Calculated properties

1. Y4InAl [P-6m2]: PBEsol bulk modulus 59 GPa
2. Cr2AlB [P6_3/mmc, #194], [11-20] axis strained by +1.6%, remaining dimensions unchanged: r2SCAN lowest optical phonon at the zone centre (negative if imaginary) 117.1 cm⁻¹
3. ScInZnSe3 [Cmcm, #63], +2% (010) biaxial strain, out-of-plane dimension fixed: r2SCAN mean electronic relative permittivity 8.410, long-wavelength refractive index (mean over directions) 2.900
4. RbZnI3 [Cmc2_1, #36]: PBEsol mean electronic relative permittivity 3.712, long-wavelength refractive index (mean over directions) 1.927
5. Ga2AlP3 [P3m1, #156]: r2SCAN volume 20.4 Å³ per atom
6. InGaAl2O6 [R3m, #160]: MACE-MPA-0 (machine-learned potential) elastic constant C44 101.4 GPa, Poisson's ratio (Hill average) 0.315, longitudinal speed of sound in a polycrystal 7.408 km/s, transverse speed of sound in a polycrystal 3.853 km/s, elastic Debye temperature 583.4 K
7. MgNi2Al [P63/mmc]: PBEsol volume 13.7 Å³ per atom
8. SiAs [I4mm, #107], at the lattice parameters of GeAs: HISS density of states within about 0.2 eV of the Fermi level 0.182 states/eV per atom, mean Fermi velocity 17.32 10⁵ m/s
9. CaS3 [Aea2, #41]: r2SCAN+D3(BJ) (remark: without LO-TO splitting) top optical phonon 498 cm⁻¹
10. NbIrCuAl [F-43m, #216]: PBEsol lowest optical phonon at the zone centre (negative if imaginary) 99.45 cm⁻¹
11. GeSe [P3m1, #156], at the lattice parameters of GeS: r2SCAN+rVV10 mean distance to the nearest neighbour 2.490 Å, mean distance from the Se site to its 3 nearest neighbours 2.490 Å
12. Mn4CP [I422, #97], at the lattice parameters of Mn4BC: HSE06 net moment 1.66 μB per atom
13. GaB4As4Sb [Imm2, #44]: r2SCAN mean electron mass 0.32 electron masses
14. Co3InN [Pm-3m]: HSE06 density of states within about 0.2 eV of the Fermi level 0.128 states/eV per atom, spin polarisation near the Fermi level -28.38 %, largest spin moment on one atom 1.141 μB
15. Zr2PtCuAl4 [Amm2, #38]: PBEsol calculated band gap 0.00 eV
16. Cs2CdCl2Br2 [I4/mmm]: PET-OMat-S+D3(BJ) (machine-learned potential) shear modulus (Hill average) 6.18 GPa, Young's modulus (Hill average) 16.63 GPa, elastic constant C11 34.31 GPa, elastic constant C12 10.36 GPa, elastic constant C13 10.01 GPa, elastic constant C33 32.78 GPa